Computed values

BaMgAu2Si2 [P-3m1]
functional: MACE-MPA-0 (machine-learned potential)
remark: without LO-TO splitting
highest Γ-point phonon frequency: 227 cm-1

MgAl2O4 spinel [Fd-3m]
functional: r²SCAN
lowest optical-branch frequency at the BZ center (negative for an imaginary mode): 270.2 cm-1
mean phonon thermal conductivity κph at a temperature of 300 K: 37.88 W/m·K
direction-averaged lattice contribution to the thermal conductivity at 300 K with every element isotopically pure: 38.37 W/m·K
experiment: thermal conductivity = 0.15 W/(cm K), or 15 W/(m K) (spinel, single crystal, 298 K)

ordered PtGeTe0.5S0.5 [P21], at a pressure of 10 GPa
functional: PBE0-1/3+SOC
theoretical bandgap energy: 1.89 eV

TlInF2 [Imma]
functional: rVV10
hole effective mass mh* harmonically averaged over directions: 1.308 m₀
highest phonon frequency at q = 0 for the cell used in the calculation: 246.2 cm-1

Cs2Rb2NaAg3S4 [Fmm2], at the lattice parameters of Cs2Rb2K3NaS4
functional: HSEsol
theoretical lowest direct band-gap energy E_dir: 1.718 eV

Hf2VSSe5 [P3m1], at the lattice parameters of Hf2SnSSe5
functional: EV93
electronic density of states near the Fermi level (within about 0.2 eV): 0.336 states/eV per atom
spin polarization ratio near the Fermi energy: 89.75 %
largest local spin magnetic moment μ_spin: 1.513 Bohr magnetons

HfTa2O4 [I41/amd]
functional: HISS
remark: doubtful
electronic density of states near the Fermi level (within about 0.4 eV): 0.229 states/eV per atom

CuPN2 [I-42d]
functional: r²SCAN
V/N: 9.5 Å³ per atom